First-principles data

Within r²SCAN, a nanosheet of Pt1 S1 Se3 Sn1 is found to have a mean distance to the nearest neighbour of 2.504 Å, a height between the outermost atoms of 3.093 Å, a lattice constant a of 3.732 Å, a lattice constant b of 12.89 Å and a mean distance from the Sn site to its 6 nearest neighbours of 2.665 Å.
Within GGA-PBEsol, Al2 Ga3 In1 N6 in Cm is found to have a mean electron effective mass of 0.18 electron masses.
Within PW91, Hf1 O6 Pb2 Sn1 in R3m is found to have a calculated band gap of 2.94 eV.
Br2 Cl4 Cs1 Rb1 Sn1 in I4̄m2 (+3% shear deformation between [100] and [001]) was studied in GGA-PBE, where its mean distance to the nearest neighbour equals 2.801 Å, its shortest distance from Cl to its first shell of neighbours equals 2.485 Å and its longest distance from Cl to its first shell of neighbours equals 2.485 Å.
ReMnAl2Ge2 in P-4m2 was studied in GGA-PBEsol, where its formation energy equals -0.12 eV per atom.
Within PET-OMat-S+D3(BJ) (machine-learned potential), Cd2 I1 P1 in R3m is found to have a lowest optical phonon at the zone centre (negative if imaginary) of 38.27 cm⁻¹.
La2 Sc1 Ta1 in Pmm2 (cell parameters taken from La₂ScV) was studied in DFT-LDA, where its mean distance to the nearest neighbour equals 3.087 Å and its mean distance from the Ta site to its 12 nearest neighbours equals 3.242 Å.
Cd3SeTe2 in Imm2 (at 2 GPa) was studied in GGA-PBEsol, where its lattice constant a equals 4.430 Å, its lattice constant b equals 13.28 Å, its lattice constant c equals 6.232 Å, its density equals 6.083 g/cm³, its mean distance to the nearest neighbour equals 2.655 Å and its shortest distance from Se to its first shell of neighbours equals 2.599 Å.
CsOs2O6 in Fd-3m was studied in r²SCAN, where its density of states within about 0.4 eV of the Fermi level equals 0.605 states/eV per atom.
In3GaO6 in R3 (+2.4% biaxial strain in the (11-20) plane) was studied in GGA-PBEsol (remark: doubtful), where its hole mass (harmonic mean over directions) equals 2.364 m_e.
Within GGA-PBE, Hf1 O8 Zr3 in I4/mmm is found to have a mean electron effective mass of 0.87 electron masses.
Within rev-vdW-DF2, Mo1 S1 Ta1 Te3 in P3m1 (under uniaxial strain of -3.6% in the [11̄00] direction) is found to have a lattice constant a of 3.425 Å, a lattice constant c of 13.68 Å, a density of 8.077 g/cm³, a mean distance to the nearest neighbour of 2.632 Å, a shortest distance from S to its first shell of neighbours of 2.445 Å and a longest distance from S to its first shell of neighbours of 2.487 Å.
C4 Mg1 Os2 Zr1 in P4mm ((110) biaxial strain, ε = -1%) was studied in CHGNet 0.3.0 (machine-learned potential), where its volume equals 12.1 Å³ per atom.
Within PBE+D3(BJ), Au1 Cu1 Sn2 in P3̄1m is found to have a formation energy of -0.06 eV per atom.
Within PBEsol+D3, luzonite AlGa3As4 in P-43m is found to have a shear modulus (Hill average) of 41.74 GPa, a Young's modulus (Hill average) of 105.2 GPa, an elastic constant C11 of 110.7 GPa, an elastic constant C12 of 54.10 GPa and an elastic constant C44 of 54.17 GPa.
Within PBE+D3(BJ), Al1 Ga2 In2 P5 in R3m (at a pressure of 1 GPa) is found to have a volume of 22.2 Å³ per atom.